Computed values

Calculations on the ligand transfer F* + SiHCl(CH3)2 → Cl* + SiHF(CH3)2, which hands Cl to a top Sc atom (originally bonded to 5 F) on five-coordinate site of ScF3(100) (1.62 nm² cell) with rev-vdW-DF2//r2SCAN+rVV10 (remark: not checked against measurements) yield an energy of the lowest-energy bound state located relative to the separated reactants of -1.32 eV and an energy change from the most tightly bound state found to the separated products of 1.09 eV. With rev-vdW-DF2//r2SCAN+rVV10, we obtain for the ligand transfer F* + BCl3 → Cl* + BFCl2, which hands Cl to a top Zn atom (originally bonded to 4 F and 1 O; already with 1 Cl in place of as many F) on surface-fluorinated wurtzite ZnO(10-10), θ(F) = 11.9 nm⁻² (1.34 nm² cell) (remark: not checked against measurements; the surface is metastable, as it has a lower form) an energy of the lowest-energy bound state located relative to the separated reactants of -1.66 eV and an energy change from the most tightly bound state found to the separated products of 0.68 eV. Calculations on the ligand transfer F* + Sn(acac)2 → acac* + SnF(acac), which hands acac to a top Ga atom (originally bonded to 5 F) on amorphous form of GaF3 (1.39 nm² cell) with HSE06-D3(BJ)//r2SCAN+rVV10 (remark: not checked against measurements; one site of one small amorphous model) yield an energy of the lowest-energy bound state located relative to the separated reactants of -2.96 eV and an energy change from the most tightly bound state found to the separated products of 1.79 eV. Calculations on the ligand transfer F* + GeCl4 → Cl* + GeFCl3, which hands Cl to a top Ga atom (originally bonded to 3 F and 2 O) on fluorinated β-Ga2O3(010) with 11.6×10¹⁴ F/cm² (1.37 nm² cell) with rev-vdW-DF2//r2SCAN+rVV10 (remark: not checked against measurements; the surface is metastable, as it has a lower form) yield an energy of the lowest-energy bound state located relative to the separated reactants of -1.02 eV. Calculations on the ligand transfer F* + Sn(acac)2 → acac* + SnF(acac), which hands acac to a top Al atom (originally bonded to 5 F) on 5-fold site of α-AlF3(01-12) (1.92 nm² cell) with HSE06-D3(BJ)//r2SCAN+rVV10 (remark: not checked against measurements) yield an energy of the lowest-energy bound state located relative to the separated reactants of -4.11 eV and an energy change from the most tightly bound state found to the separated products of 2.64 eV. With rev-vdW-DF2//r2SCAN+rVV10, we obtain for the ligand transfer F* + Sn(acac)2 → acac* + SnF(acac), which hands acac to a top Hf atom (originally bonded to 6 F) on HfF4(100) slab (1.52 nm² cell) (remark: not checked against measurements) an energy of the lowest-energy bound state located relative to the separated reactants of -2.64 eV and an energy change from the most tightly bound state found to the separated products of 1.47 eV. Calculations on the ligand transfer F* + SiCl2(CH3)2 → Cl* + SiFCl(CH3)2, which hands Cl to a top In atom (originally bonded to 6 F) on InF3(01-12) slab (1.17 nm² cell) with ωB97M-V//r2SCAN+rVV10 (remark: not checked against measurements) yield an energy of the lowest-energy bound state located relative to the separated reactants of -1.43 eV and an energy change from the most tightly bound state found to the separated products of 0.64 eV. With HSE06-D3(BJ)//r2SCAN+rVV10, we obtain for the ligand transfer F* + TiCl4 → Cl* + TiFCl3, which hands Cl to a top Hf atom (originally bonded to 5 F and 3 O; already with 1 Cl in place of as many F) on fluorinated monoclinic HfO2(-111), with 18.3 F per nm² (1.31 nm² cell) (remark: not checked against measurements; the starting surface has a lower form; the surface is metastable, as it has a lower form) an energy of the lowest-energy bound state located relative to the separated reactants of -1.36 eV. With HSE06-D3(BJ)//r2SCAN+rVV10, we obtain for the ligand transfer F* + Ga(NMe2)3 → NMe2* + GaF(NMe2)2, which hands NMe2 to a top Zr atom (originally bonded to 6 F) on (-111) face of β-ZrF4 (1.80 nm² cell) (remark: not checked against measurements) an energy of the lowest-energy bound state located relative to the separated reactants of -1.86 eV and an energy change from the most tightly bound state found to the separated products of 1.93 eV.